Simulation summary

a-HfO2 slab with 6.7 surface OH per nm², reaction C8H11O3Si* + H* → C8H12O3Si at a full inhibitor layer of trimethoxy(phenyl)silane (bound by SiPh(OMe)3 + H* → SiC8H11O2* + CH4O; 2.5 per nm²), 1.19 nm² periodic slab model
functional: transition-state theory on optB88-vdW//r2SCAN+rVV10
remark: r2SCAN+rVV10 missed its lab check on layers' densities and losses; one patch of a glass that a learned potential made; with estimated vibrations
kB T² d ln k_des/dT for the gaseous product at 250 °C: 1.49 eV
decadic logarithm of the rate constant for release of the gaseous product from the surface in s⁻¹ at 250 °C: 5.9

a-SiO2 slab with 4.1 surface OH per nm², reaction O-H* + Ru(EtCp)2 → O-Ru(EtCp)* + EtCpH (Ru(EtCp)2 = bis(ethylcyclopentadienyl)ruthenium) at a full inhibitor layer of 2,2,6,6-tetramethyl-3,5-heptanedione (enol) (bound by Hthd + OH* → C11H19O2* + H2O; 1.4 per nm²), at a gas pressure of 10 Pa, in a 1.45 nm² simulation cell
functional: transition-state theory on rev-vdW-DF2//r2SCAN+rVV10
remark: not checked against measurements; one patch of a glass that a learned potential made; the reference layer relaxed to a lower form; the slab has a lower form; with estimated vibrations
decadic logarithm of the rate constant for release of the gaseous product from the surface in s⁻¹ at 250 °C: 9.3
lg of the reactive collision probability at the surface at 250 °C: -31.4

bare TiN(100), reaction C4H7O* + H2 → butanal + H* at a full inhibitor layer of butanal (bound by butanal → C4H7O* + ½ H2; 5.6 per nm²), 1.78 nm² cell, gas at 10 Pa
functional: transition-state theory on r2SCAN+rVV10
remark: this method missed its lab check on layers' densities and losses
decadic logarithm of the rate constant for release of the gaseous product from the surface in s⁻¹ at 250 °C: 8.0
lg of the reactive collision probability at the surface at 250 °C: -13.6

clean Ru(0001) surface, (cyclopentadienyl)tris(dimethylamido)hafnium adsorbed on a full inhibitor layer of butyl(dimethylamino)dimethylsilane (bound by SiMe2(nBu)(NMe2) → SiC8H20N* + ½ H2; 1.9 per nm²), at a gas pressure of 10 Pa, in a 1.57 nm² simulation cell
functional: transition-state theory on optB88-vdW//r2SCAN+rVV10
remark: not checked against measurements; with estimated vibrations
log10 of the equilibrium fractional coverage of the molecular (non-dissociated) precursor state at 250 °C, ignoring its reactions: -6.2

W(110) with a (2×1) overlayer of 0.5 ML O in threefold hollow sites, bis(ethylcyclopentadienyl)ruthenium adsorbed on a full inhibitor layer of aniline (bound by aniline → C6H6N* + ½ H2; 3.5 per nm²), 1.70 nm² periodic slab model
functional: r2SCAN+rVV10
shortest C–H distance between the molecule and an inhibitor (C in the molecule, H in the inhibitor): 2.64 angstrom
Δz of the precursor's Ru from the undisturbed layer's top heavy atom, positive above it: 3.2 angstrom
total Bader charge of the adsorbed molecule: 0.00 e